DFT results

second transition state in the aqueous cleavage of the Si-O bond of Si(OH)3-OAl(OH)2(H2O) (a cluster model of a silicate of Al) by HF, 3 further explicit waters, etchant at 1 mol/L, associative path; at this point: 2 H transfers by ωB97M-V/SMD//B3LYP-D4 => Si-O Wiberg bond order (bond to the leaving group) 0.74, central Si atomic charge (IAO) 1.90 e, intrinsic atomic orbital (IAO) charge of the departing oxygen -1.08 e
clean W(110) surface, C atom (in C2H5; bonded to 3 H and C, and to W of the surface) of reacted EtI (split into C2H5 (on W) and I (on W)), 0.88 nm⁻² coverage by PBEsol ΔSCF on r2SCAN+rVV10 geometries (remark: not checked against measurements; other products may be lower) => core-level C 1s binding-energy shift (relative to C bonded to 3 H and C in gaseous EtI, after adding the adsorbate-free surface's work function) -0.99 eV
hydroxylated m-ZrO$_{2}$($\bar{1}$11) surface (4.5 bridging OH/nm²), reaction O-H* + MoO2Cl2 → O-MoO2Cl* + HCl at a full inhibitor layer of acetylacetone (enol) (bound by Hacac + OH* → C5H7O2* + H2O; 3.0 per nm²), less one molecule per cell,, 1.33 nm² surface unit cell, gas-phase pressure of 10 Pa by transition-state theory on rev-vdW-DF2//r2SCAN+rVV10 (remark: not checked against measurements; from a constrained structure, not a true saddle; the reference layer relaxed to a lower form; with estimated vibrations) => log10 of the site-normalized net reaction rate in s⁻¹ at 250 °C, with competing channels neglected 4.2, log10 of the site-normalized net reaction rate in s⁻¹ at 400 °C, with competing channels neglected 4.2, log10 of the site-normalized net reaction rate in s⁻¹ at 550 °C, with competing channels neglected 4.1
aqueous-phase reaction HNCS = NCS⁻ + H⁺, ligand, in any protonation state: thiocyanate by LC-ωPBE-D3(BJ)/SMD//B3LYP-D4 with no outer waters and a literature proton hydration energy (remark: the same calculation in ωB97M-V/SMD missed its lab check; the method's mean absolute error on like measurements is 3.8 log units) => acid dissociation constant (pKa) at 25 °C 1.9
gas-phase reaction Hf(CH3O)3Cp + SiH(NH2)3 → HfH(CH3O)2Cp + Si(NH2)3(OCH3), second reactant: a molecular model of a hydride on nitride; surface modeled: silicon nitride by r2SCAN-D4//ωB97X-D3(BJ) (remark: not checked against measurements) => ΔH$_{rxn}$ at 298 K 34.2 kJ/mol
free pair of neutral titanium and zirconium atoms, lowest state found, E(AB) − E(A) − E(B) by scalar-relativistic PBE0 (remark: not checked against measurements) => two-body interaction energy at 0.6 Å separation 864.3 eV, two-body interaction energy at 0.7 Å separation 516.8 eV, two-body interaction energy at 0.8 Å separation 307.5 eV, two-body interaction energy at 0.9 Å separation 185.0 eV, two-body interaction energy at 1 Å separation 115.4 eV, two-body interaction energy at 1.1 Å separation 71.44 eV
Si vacancy near the heterointerface of Si$_{0.75}$Ge$_{0.25}$ coherently grown on Si(001), d = 3.4 Å from interface 1 into Si$_{0.75}$Ge$_{0.25}$, NN: 4 Si by TASK (remark: one site in one model; a nearby site is lower; a lower state of another sort isn't counted; the same calculation in HSE06 missed its lab check) => effective correlation energy U (negative for negative-U behavior), charge state +1 0.03 eV, effective correlation energy U (negative for negative-U behavior), charge state 0 0.85 eV, effective correlation energy U (negative for negative-U behavior), charge state -1 -0.61 eV
extra Ca atom in fluorosilicate glass (SiOF) with 7% F, charge state +1, E$_{F}$ at midgap, averaged over the lowest-energy site of each cell by DD-PBE0 on r2SCAN geometries (remark: not checked against measurements; the glass is a bond-switching model; charge or spin leaves the guest in some cells) => E$_{sol}$ vs. isolated Ca atom -2.80 eV
formation of [Zn(C$_{2}$H$_{7}$NO)(H$_{2}$O)$_{4}$]²⁺ from [Zn(H$_{2}$O)$_{6}$]²⁺ and C$_{2}$H$_{7}$NO with release of 2 H$_{2}$O in aqueous solution, ligand, in any protonation state: ethanolamine by DLPNO-CCSD(T)/CBS//B3LYP-D4 plus ωB97M-V/SMD solvation with no outer waters (remark: the same calculation in ωB97M-V/SMD missed its lab check; the method's mean absolute error on like measurements is 9.5 log units) => log K for binding at 25 °C 7.2
breaking of the Ge-O bond in a cluster model of GeO$_{2}$, Ge(OH)$_{3}$-OGe(OH)$_{3}$, on reaction with H$_{2}$PO$_{4}$⁻ in the aqueous phase, microsolvated by 3 extra waters, 1 mol/L etchant, associative route by LC-ωPBE-D3(BJ)/SMD//B3LYP-D4 (remark: this method missed its lab check) => Gibbs free energy barrier at 25 °C (largest rise from the reactants or any preceding minimum) 37.9 kJ/mol, log10 of the per-bond transition state theory rate in s⁻¹ at 25 °C in 1 M etchant 6.2
cubic La$_{2}$O$_{3}$ [Ia$\bar{3}$, no. 206], lanthanum-site silicon (Si$_{La}$), 24d site, coordinated by 6 O at 2.45 Å on average, elemental reservoirs by r2SCAN with HSE06 band edges (remark: not checked against measurements) => formation energy (E$_{F}$ = E$_{g}$/2) 2.56 eV, stable charge state q at midgap E$_{F}$ 1 e
amorphous In-Ga-Zn oxide (In:Ga:Zn = 4:1:1), Ga atom (neighbours O at 1.87, 1.88, 1.90 and 1.98 Å; nearest metal Zn at 3.05 Å), defect-free, quenched sample 1 by r2SCAN ΔSCF (remark: not checked against measurements; a learned potential made the glass) => core-electron binding energy shift ΔCEBE of Ga 2p from the Ga mean in the defect-free film 0.34 eV
Nb–N bond cleavage in NbO(OH)₂-NHNbO(OH)₂ (a cluster model of an oxidized niobium nitride surface) by HF₂⁻ in aqueous solution, 3 extra explicit H2O, [etchant] = 1 M, incoming ligand coordinates to the metal first by r2SCAN-D4/SMD//B3LYP-D4 (remark: this method missed its lab check; the change with temperature is unreliable; the metal has fewer neighbors than in many solids, so may react far more easily than its film; the metal may hold too few waters; ωB97M-V's barriers on metals are below measured ones; forms with a further bridge, which can be much lower, were left out) => log10 of the per-bond transition state theory rate in s⁻¹ at 80 °C in 1 M etchant 8.5
Pd2Al3 [P-3m1], Al vacancy, site of multiplicity 1 and symmetry -3m. by RPBE + dilute-defect thermodynamics with r2SCAN vibrations (remark: the same calculation in r2SCAN missed its lab check on diffusion in compounds) => base-10 logarithm of the equilibrium number of defects per lattice site at 400 °C in the stoichiometric compound -12.6, lg c$_{d}$ at thermal equilibrium, 400 °C, +0.2 at.% Al off stoichiometry, c$_{d}$ per lattice site -12.9, lg c$_{d}$ at thermal equilibrium, 400 °C, +0.2 at.% Pd off stoichiometry, c$_{d}$ per lattice site -12.1
IrSi [Pnma], Ir on Si's site paired with one Si vacancy by r2SCAN + transition-state theory with r2SCAN vibrations (remark: this method missed its lab check on diffusion in compounds; the perfect crystal would probably distort at 0 K; the crystal distorts easily, so it may depend on the cell) => log10 of the defect diffusion coefficient along the b axis in cm²/s at 300 °C -9.9
wurtzite GaN co-doped with Ca (16.7% of cation sites) and Ge (16.7% of cation sites), zero stress, single Ga$_{32}$Ca$_{8}$Ge$_{8}$N$_{48}$ SQS, monodomain state by PBEsol (remark: the same calculation in r2SCAN+rVV10 missed its lab check) => d33 piezoelectric coefficient 4.9 pm/V, d31 piezoelectric coefficient -2.4 pm/V, d15 piezoelectric coefficient -4.5 pm/V, effective piezoelectric coefficient d33,f of a clamped film along c 3.17 pm/V
5-atom molybdenum cluster on the α-cristobalite SiO$_{2}$(101) surface functionalized with 4.9 NH$_{2}$ groups per nm², most stable three-dimensional or standing geometry by r2SCAN+rVV10 (remark: may include a change of the surface itself; the surface is metastable, as it has a lower form) => shortest intracluster Mo–Mo distance 2.22 Å, shortest adsorbate–N(surface) distance 2.25 Å, Bader charge transfer from the cluster to the support (positive when the cluster loses electrons) 0.08 e, net Hirshfeld spin moment of the cluster 0.0 μB, adhesion energy from a single-point free-cluster reference at the supported geometry (positive if bound) 3.26 eV
wurtzite OZn [P6$_{3}$mc, no. 186], interstitial hydrogen atom complexed with zinc-site copper (H$_{i}$–Cu$_{Zn}$), charge +1, spin 1/2, about Cs symmetry, nucleus: H with 1 O at 0.96 Å and 1 Cu at 1.99 Å, part of the defect, 1.99 Å from the atom with the most spin by PBEsol on HSE06 geometries => isotropic hyperfine constant a of the ¹H nucleus -0.01 MHz, T(¹H) (A∥ = A$_{iso}$ + 2T) 4.28 MHz, local spin population from Voronoi analysis -0.006 electrons
Sc on the Al site at the coincidence interface between Al$_{3}$Sc(111) and N-terminated TiN(111), interface area per antisite atom 0.87 nm², commensurate at 1:4 surface cells, 0° twist, TiN strains -3.4% / -3.4% by RPBE (remark: not checked against measurements; an idealized interface, with no sites tried inside the TiN) => segregation energy at the most stable site, relative to a substitutional site in bulk Al$_{3}$Sc (negative = favorable segregation) -1.54 eV
Re(0001) with a terrace Br coverage of 1.0 nm⁻², etch step *ReBr2 + *Br → ReBr3(g) (the Re is an adatom, and takes Br from the terrace), in-plane supercell area: 1.05 nm2 by r2SCAN+rVV10 (remark: the initial surface has a lower form; the open-shell product is less sure) => zero-point vibrational energy correction to the reaction energy, final state the separated products -0.03 eV
a-HfO$_{2}$ with an OH site density of 6.7 sites/nm², reaction Ru(tmm)(CO)3 → Ru(tmm)(CO)2* + CO (Ru(tmm)(CO)3 = tricarbonyl(trimethylenemethane)ruthenium), 1.19 nm² surface unit cell, gas-phase pressure of 10 Pa by transition-state theory on rev-vdW-DF2//r2SCAN+rVV10 (remark: not checked against measurements; one patch of a glass that a learned potential made; with estimated vibrations) => −k$_{B}$ d ln k$_{des}$/d(1/T) of the gaseous product at 250 °C 0.26 eV, 250 °C desorption rate constant of the gaseous product, as log10(k/s⁻¹) 11.4
β-Ga2O3 [C2/m], Nb on Ga's site, in its lowest form at each charge by HSE06 (remark: the supercell may bias an open shell's anisotropy; not checked against measurements) => Fermi level above E$_{V}$ at which the stable charge state changes between +2 and +1, for a hydrostatic volume change of -1.5% 3.063 eV, Fermi level above E$_{V}$ at which the stable charge state changes between +2 and +1, for a hydrostatic volume change of +1.5% 3.055 eV, ε(+2/+1) − E$_{VBM}$ at -2% biaxial (001) strain 3.122 eV, ε(+2/+1) − E$_{VBM}$ at +2% biaxial (001) strain 2.894 eV, (+2/+1) charge transition level above the VBM at -1% strain under uniaxial stress along [100] 3.067 eV, (+2/+1) charge transition level above the VBM at +1% strain under uniaxial stress along [100] 3.048 eV
otherwise bare InP(001)-(2×4) with surface heterodimers, reaction AsH3(g) + CH3* → AsH2* + CH4(g) (exchange with a surface group; the molecule's H atom bonds to the surface group's C atom, and the rest of the molecule stays on the surface) at a surface In atom, next to an H-covered P atom, in-plane cell area 2.77 nm² by RPBE//r2SCAN+rVV10 (remark: not checked against measurements) => transition-state energy relative to the adsorbed state 1.45 eV, saddle-point energy relative to the separated reactants 1.61 eV, reverse activation barrier measured from the adsorbed final state 2.25 eV, overall kinetic barrier for reaction and desorption (largest cumulative climb between any state and a later one) 1.61 eV
2H-WSe2 [P63/mmc], interstitial Ru by HSE06 (remark: a lower state may be missing; this method missed its lab check on levels) => spectral width of the emission at T = 300 K (e⁻ capture, initial q = +1) 0.18 eV
gas-phase ligand exchange Nb((CH3)3CN)(N(CH3)2)3 + AlH3 → NbH((CH3)3CN)(N(CH3)2)2 + AlH2(N(CH3)2) by transition-state theory with Eckart tunneling on ωB97M-V//ωB97X-D3(BJ) (remark: not checked against measurements; in ωB97M-V at 300 °C it's limited by collisions, so only an upper bound; overstated, as the saddle lies below the reactants; the pair may be trapped as a complex) => base-10 logarithm of the limiting high-pressure rate constant k$_{∞}$ in cm³ molecule⁻¹ s⁻¹ at 100 °C -9.4, base-10 logarithm of the limiting high-pressure rate constant k$_{∞}$ in cm³ molecule⁻¹ s⁻¹ at 200 °C -9.3, base-10 logarithm of the limiting high-pressure rate constant k$_{∞}$ in cm³ molecule⁻¹ s⁻¹ at 300 °C -9.3, base-10 logarithm of the limiting high-pressure rate constant k$_{∞}$ in cm³ molecule⁻¹ s⁻¹ at 400 °C -9.2
an isolated pair of neutral Al and La atoms, lowest electronic state found, relative to the separate atoms by scalar-relativistic r2SCAN (remark: not checked against measurements) => two-body interaction energy at 0.25 Å separation 7722.8 eV, two-body interaction energy at 0.3 Å separation 5135.4 eV, two-body interaction energy at 0.35 Å separation 3510.6 eV, two-body interaction energy at 0.4 Å separation 2451.6 eV, two-body interaction energy at 0.45 Å separation 1767.5 eV, two-body interaction energy at 0.5 Å separation 1316.2 eV
SiH$_{2}$I$_{2}$ on the Si-terminated (111) surface of NiSi$_{2}$ by r2SCAN+rVV10//rev-vdW-DF2 (remark: the same calculation in rev-vdW-DF2 missed its lab check) => E$_{ad}$ (negative = bound) -0.54 eV, formation energy E$_{f}$ with respect to gaseous HI, SiH$_{4}$ and H$_{2}$ -1.95 eV
TaN(100) (cubic, clean, distorted), surface Ta atom (bonded to 5 N, and to O of the adsorbate; 0.7 Å below the adsorbate-free surface's top heavy atom; one of 2 alike) beside intact adsorbed hexafluoroacetylacetone (enol), 0.65 nm⁻² coverage by PBEsol ΔSCF on r2SCAN+rVV10 geometries (remark: its lab check passed, but had no case like this; the thin slab distorts; the surface is metastable, as it has a lower form; the slab is probably too thin, so it may be 0.4 eV off) => Ta 4f7/2 binding energy shift relative to the substrate peak 0.00 eV
one Fe atom on free-standing monolayer 1T-ZrS2 with two S vacancies, one in each face and as close as they can be by RPBE on r2SCAN+rVV10 geometries (remark: the same calculation in r2SCAN+rVV10 missed its lab check; the empty opening is metastable) => E$_{ads}$ at the most favorable site, referenced to the isolated atom, positive for binding 3.45 eV, ΔE$_{TS}$ for atom permeation, referenced to the gas-phase atom -2.24 eV, ΔE$_{min}$ (ref. adatom on pristine sheet) 0.13 eV, energy difference between the penetration transition state and an adatom on the pristine sheet, positive if the transition state is higher 1.35 eV
gas-phase electron-impact dissociative ionization LaHCl$_{2}$ + e⁻ → H⁺ + LaCl$_{2}$ + 2e⁻ by B2GP-PLYP-D3(BJ)//ωB97X-D3(BJ) (remark: not checked against measurements) => 0 K thermochemical threshold energy 16.30 eV
transformation of H$_{3}$PO$_{4}$ plus GeH$_{2}$(GeH$_{3}$)$_{2}$ into P(O)(OH)$_{2}$(OGeH$_{2}$GeH$_{3}$) plus GeH$_{4}$ under aqueous conditions, 1 M in pure H2O, no dissociation, no explicit solvent waters by DLPNO-CCSD(T)/CBS//B3LYP-D4 plus ωB97M-V/SMD solvation (remark: checked against only a few measurements) => reaction Gibbs energy Δ$_{r}$G at 25 °C -0.8 kJ/mol
interstitial H near the interface of SiO$_{2}$ on the polar faces of 4H-SiC, 4.6 Å into the 4H-SiC from interface 1, the Si face, (0001), of 4H-SiC against SiO2, bonded to 1 C + 1 Si at charge +1, bonded to 3 Si at charge -1 by r2SCAN (remark: one site in one model; its depth differs with its charge; the same calculation in HSE06 missed its lab check) => E(+1/-1) − E$_{V}$ in terms of the 4H-SiC valence band edge 1.38 eV